Calculated properties

At the GGA-PBEsol level, Ti7Co6 [R-3m] shows a lowest q = 0 optical phonon frequency ν_opt (minus sign if imaginary) of 91.16 cm⁻¹.

According to r²SCAN, the (010) Ca3Zn4 surface [Immm] (11.1 Å thick layer) has an average nearest-neighbour interatomic distance of 2.774 Å, a distance between the top and bottom atomic planes of the slab of 8.771 Å and a min. internuclear distance of 2.474 Å.

According to MS-B86bl, the (010) CoCrP2 surface [P21/m] (10.7 Å thick layer) has a magnetic moment per atom of 0.35 μ_B/atom.

According to LDA, a neutral Si vacancy in Ti5Si [R32] (24-atom cell) has an electronic DOS in a window of about ±0.4 eV centered on the Fermi energy of 1.171 states/eV per atom.

According to r²SCAN, a neutral N self-interstitial in Zr4InGeN2 [P-6m2] (supercell size: 32 atoms, reference: pure elements) has an E_form of 0.16 eV.

According to HSE03, a two-dimensional (2D) nanosheet of GdTe3 [Cmcm] (2 monolayers) has a magnetic moment per atom of 1.75 μ_B/atom.

At the r²SCAN level, SnPbGe3Si [Cm] shows a formation enthalpy of 0.15 eV atom⁻¹.

According to r²SCAN, a neutral vacant Mg site in MgMoPd6 [P4/mmm] (32 atoms/cell) has an average outward movement of the atoms coordinating the defect site of -0.017 Å and a maximum host-atom displacement of 0.027 Å.

According to r²SCAN+SOC, HfZr2Ti4N7 [R3m] has an electronic DOS in a window of about ±0.4 eV centered on the Fermi energy of 0.380 states/eV per atom.

According to HSE, a C dopant on an O site (3-fold site) in orthorhombic perovskite CaZrO3 (substitution level 1/24) has a theoretical largest spacing between adjacent energy levels near the Fermi level of 1.867 eV, a theoretical highest occupied to lowest unoccupied eigenvalue gap of 1.867 eV and a cell spin magnetic moment of 2 μ_B.

At the GGA-PBEsol level, the (010) surface of K2AuCoO4 [Amm2] (6.6 Å film) shows a magnetic moment per atom of 0.25 μ_B/atom.

At the r²SCAN level, a sheet of ScOCl shows an ionization potential of 8.72 eV.

At the rVV10 level, the (10-10) Ti3Al surface [P63/mmc] (14.8 Å thick layer) shows a workfunction of 3.71 eV.

At the HSE level, a neutral vacant N site (site 2 of 2) in Sc10Ge4N3 [I4/mmm] (supercell size: 34 atoms, reference: pure elements) (remark: doubtful: it includes the strain energy of another functional's geometry) shows an E_form of 4.39 eV.

At the rev-vdW-DF2 level, a two-dimensional (2D) nanosheet of AlSCl [P3m1] (3 monolayers) (remark: doubtful) shows an ionization potential of 7.90 eV.

At the SOGGA11 level, a Zn dopant on a Ga site (site 3 of 4) in ordered In0.2Ga0.8P0.8As0.2 [Cm] (substitution level 1/12) (remark: doubtful: it includes the strain energy of another functional's geometry) shows a substitution energy E_sub of 0.79 eV.

According to PET-MAD-S 1.6 (machine-learned potential), ordered Nb3Al0.5Ga0.5 [Pm-3] has a mean atomic volume of 17.4 Å^3/atom.

At the HSE level, Y2MnAsO8 [I-4m2] shows a lattice parameter a of 7.086 Å, a c-axis lattice parameter of 6.236 Å, a mass density of 4.621 g/cm³, an average nearest-neighbour interatomic distance of 1.784 Å and a min. internuclear distance of 1.673 Å.

According to GGA-PBEsol, CuBiMo2O8 [P1] has a theoretical largest spacing between adjacent energy levels near the Fermi level of 0.861 eV and a theoretical highest occupied to lowest unoccupied eigenvalue gap of 0.861 eV.

At the GGA-PBEsol level, FePt2Ni [C2/m] shows a mean atomic volume of 13.2 Å^3/atom.

According to GGA-PBEsol, a neutral vacant Zr site in ZrMnPt2 [P4/mmm] (supercell size: 32 atoms, reference: pure elements) has an E_form of 3.40 eV.

At the GGA-PBEsol level, Ti2Co3Ga [P-3m1] (remark: without LO-TO splitting) shows a highest optical phonon frequency at Γ of 297 cm⁻¹.

At the HSE level, a neutral P-on-Al antisite (site 2 of 3) in In3Al3PSb5 [P3m1] (supercell size: 36 atoms, reference: pure elements) (remark: doubtful: it includes the strain energy of another functional's geometry) shows an E_form of 2.22 eV.

According to r²SCAN, a W dopant on a Mo site (8-fold site) in V4Mo3Co [P4/mmm] (substitution level 1/12) has a lattice parameter a of 3.036 Å, a c-axis lattice parameter of 11.96 Å, an average bond length at the dopant site (8 nearest neighbors) of 2.653 Å and a relative change in mean atomic volume of 0.054 %.

According to HSE, a neutral Se vacancy (site 7 of 7) in SnSb4Se7 [P21/m] (48-atom cell) has a theoretical largest spacing between adjacent energy levels near the Fermi level of 0.674 eV and a theoretical highest occupied to lowest unoccupied eigenvalue gap of 0.674 eV.

According to vdW-DF-C09, a Co dopant on a Zn site in zinc blende ZnS [F-43m] (with 25% cobalt) (remark: doubtful) has a theoretical largest spacing between adjacent energy levels near the Fermi level of 0.706 eV. Measurements on undoped ZnS (zincblende, F-43m) find a band gap of 3.66 eV (300 K, direct).

According to r²SCAN, a Cr dopant on a vanadium site in VWTaC3 [P3m1] (substitution level 1/4) has an electron spin polarization in an energy window around E_F of 22.07 % and a maximum site-projected spin moment of 2.260 μ_B.

According to GGA-PBEsol, a neutral vacant N site (site 1 of 4) in YSc4GaN6 [P2/m] (supercell size: 24 atoms, reference: pure elements) has an E_form of 2.56 eV.

According to DD-RSH-CAM, a P dopant on a Se site (site 2 of 4) in Cd3SSe2 [P3m1] (with 8.33% phosphorus) (remark: doubtful) has a theoretical largest spacing between adjacent energy levels near the Fermi level of 1.171 eV, a cell spin magnetic moment of 0.000 μ_B and a maximum site-projected spin moment of 0.000 μ_B.

According to LDA, a Hf dopant on an Ag site in CuAl2-type AgIn2 (substitution level 1/8) (remark: doubtful: it includes the strain energy of another functional's geometry) has a substitution energy E_sub of 0.34 eV.

At the GGA-PBEsol level, Hf2Ga5 [P4/mbm] shows a formation enthalpy of -0.35 eV atom⁻¹.

At the r²SCAN level, cubic BaNbO3 shows an electronic DOS in a window of about ±0.4 eV centered on the Fermi energy of 0.252 states/eV per atom.